{"formula": "single Si vacancy in the near-interface region of Si₃N₄ on (111)-oriented Si", "case": "in Si, 4.6 Å from interface 1, site coordinated by 4 Si, EF at the Si VBM, chemical potential referenced to Si", "xc": "DFT-r2SCAN", "remark": "one site in one model; a nearby site is lower; a lower state of another sort isn't counted; not converged with the cell's size; not checked against measurements", "E_form(q = -2) [eV]": 5.21}
{"formula": "AlN, layered hexagonal, buckling suppressed by constraint, cation-site dopants Mg (16.7%) and Ge (16.7%)", "case": "cell and ions relaxed to zero stress, single Al₃₂Mg₈Ge₈N₄₈ SQS cell", "xc": "DFT (LDA)", "remark": "not checked against measurements", "lattice parameter a [angstrom]": 3.317, "c-axis lattice parameter [angstrom]": 4.190}
{"formula": "*RhF₆ → *RhF₅ + *F on CH₃*-precovered Rh(111), 6.0 CH₃* nm⁻²", "case": "in-plane cell area 1.01 nm²", "xc": "harmonic transition-state theory on RPBE//rev-vdW-DF2", "remark": "the search may have missed a lower arrangement of the layer; any barrier to entering the layer is left out; may be too fast, as any rise to the separated fragments isn't counted", "decadic logarithm of the reactive sticking coefficient at 300 °C in the absence of blocking by the layer": 0.0}
{"formula": "gas-phase dissociative electron attachment e⁻ + Mg(NH2)(OtBu) → Mg(NH2) + OtBu⁻", "xc": "CCSD(T)//ωB97X-D3(BJ)", "remark": "not checked against measurements", "0 K thermochemical threshold energy [eV]": 2.46}
{"formula": "RuCl* dissociation to Ru* + Cl* at the Al/Ru-terminated RuAl(110) surface", "xc": "optB88-vdW//rev-vdW-DF2", "remark": "this method puts whole depositions too far uphill", "reaction energy at infinite separation of the adsorbed species [eV]": 0.29}
{"formula": "the gas-phase abstraction Rh(MeCp)(chd) + OH → Rh(cyclo[C(CH2)CHCHCHCH])(chd) + H2O", "case": "chd: 1,3-cyclohexadiene", "xc": "ωB97M-V on a saddle from the learned potential OrbMol-v2", "remark": "not checked against measurements; DFT didn't confirm this saddle", "electronic energy of the doublet transition state relative to the separated reactants [kJ mol⁻¹]": 8.4}
{"formula": "amorphous mixed oxide of indium, gallium and zinc in the atomic proportions 1:3:6", "case": "O atom (bonded to 1 Ga and 3 Zn; to 1 Ga and 2 Zn without the defect; 2.90 Å from the defect) at an O vacancy (charge +2; the missing O was bonded to 1 Ga and 3 Zn; nearest metals Zn at 2.0 Å, Zn at 2.5 Å, Zn at 2.8 Å, Zn at 2.8 Å and Ga at 3.0 Å)", "xc": "DFT-r2SCAN", "remark": "not checked against measurements; a learned potential made the glass; includes a lasting rearrangement of the glass; without the cell's charged background, about 0.2 eV higher per unit of positive charge; with the core hole its sign may differ", "initial-state ΔBE(O 1s) vs. the O mean in the defect-free film [eV]": 0.16, "initial-state O 1s core-level binding energy shift relative to the same atom in the defect-free structure [eV]": 0.40}
{"formula": "zinc-blende indium monophosphide", "case": "substitutional Au impurity at the In site, charge +1, spin 3/2, about Td symmetry, nucleus: P with 4 In at 2.56 to 2.57 Å, 6.42 Å from the atom with the most spin, mean of 12 alike", "xc": "r²SCAN on HSE06 geometries", "remark": "the ground state is unsure; the isotropic part lacks core polarization", "isotropic ³¹P hyperfine coupling constant [MHz]": 9.73, "³¹P anisotropic hyperfine coupling constant b (A∥ = a + 2b) [MHz]": 4.46}